| compound | symmetry | system | functional | remark | result |
|---|---|---|---|---|---|
| CaAu2Si2 | I4/mmm | at 6 GPa | LDA | - | density of states N(E) averaged over approximately EF ± 0.2 eV 0.258 states/eV per atom |
| silver bismuth chloride (AgBiCl₄) | - | atomically thin sheet, uniaxial ε = +1% along the shortest lattice translation | PBE | - | calculated band gap 1.70 eV |
| K2Zn6O7 | P42/mnm | +1.5% biaxial strain in the (100) plane | PBEsol | - | effective mass of electrons 0.22 m₀ |
| PtPdSi | I-4m2 | - | PET-OMat-S (machine-learned potential) | doubtful | lowest q = 0 optical phonon frequency ν_opt (minus sign if imaginary) 169.6 cm-1 |
| Cd3ZnS4 | Pm | - | LDA | - | effective mass of electrons 0.11 m₀ |
| cubic Au-Cu-Ni-Sn compound AuCuNiSn | F4̄3m, no. 216 | - | TPSS | - | density of states N(E) averaged over approximately EF ± 0.2 eV 0.451 states/eV per atom; average band velocity magnitude at EF 7.318 10⁵ m/s |
| monoclinic SnGe₂Si₂ | Cm, no. 8 | +1.5% equibiaxial strain in (001) | PBEsol | - | calculated minimum direct band gap 0.463 eV |
| Co3Ag3Sn2 | R3m | - | MACE-MPA-0 (machine-learned potential) | without LO-TO splitting | maximum zone-center phonon frequency (no LO-TO splitting) 216 cm-1 |
| PbAl2 | Immm | - | MS2 | - | density of states N(E) averaged over approximately EF ± 0.2 eV 0.474 states/eV per atom; average band velocity magnitude at EF 12.38 10⁵ m/s |
| hexagonal barium strontium niobium oxide (Ba₃SrNb₂O₉) | P6₃/mmc, no. 194 | pressurized to 4 GPa | WC | - | calculated band gap 3.26 eV |
| monoclinic Cd₄P₆ICl | C2, no. 5 | +1.6% equibiaxial strain in (010), other strain components zero | r2SCAN | - | effective mass of electrons 0.33 m₀ |
| rhombohedral cadmium zinc sulfide (CdZn₄S₅) | R3m, no. 160 | - | PET-OMAD-S (machine-learned potential) | - | B0 71 GPa |
| orthorhombic Ti₂SiGe | Pmmm, no. 47 | -0.5% equibiaxial strain in (001) | TPSS | - | density of states N(E) averaged over approximately EF ± 0.2 eV 0.578 states/eV per atom |
| monoclinic lanthanum lead tantalum oxide (LaPb₂TaO₆) | C2/m, no. 12 | -3% equibiaxial strain in (001) | MACE-MPA-0 (machine-learned potential) | - | mean atomic volume 15.5 Å³/atom |
| hexagonal tungsten molybdenum nitride (W₅Mo₂N₇) | P6̄m2, no. 187 | uniaxial [0001] strain of +2%, laterally clamped | r2SCAN | - | mean nearest-neighbour distance 2.182 Å; shortest bond length from N to its first coordination sphere 2.142 Å; longest center-to-vertex distance in the N coordination polyhedron 2.298 Å |
| t-tellurium | - | -2% equibiaxial strain in (0001) | PBE+D3+SOC | - | ΔE vs. the undeformed cell 3.634 meV/atom; mean in-plane stress σ∥ (positive = tensile) -0.885 GPa |